First-principles data

La6SnPbO4 [Cmmm] | r2SCAN | density of states within about 0.4 eV of the Fermi level: 0.408 states/eV per atom | highest zone-centre vibration of the computed cell: 370.4 cm⁻¹